First-principles data

We ran DFT (r2SCAN) on TaIr2 (Pnma) and found that its cell parameter a is 5.557 angstrom, its lattice parameter b is 3.949 angstrom and its c-axis length is 8.361 angstrom.